In₅GaP₆ (indium gallium phosphide) [C2]
functional: PBEsol
mean electron mass: 0.06 electron masses

MgPtO₃ (magnesium platinum oxide) [R3c]
functional: PBEsol
mean electron mass: 2.11 electron masses

CoIr₃Sb₄P₄ [P1]
functional: PBEsol
mean electron mass: 0.47 electron masses

Cd8Zn2SeS7Te2 [C2]
functional: r2SCAN
mean electron mass: 0.13 electron masses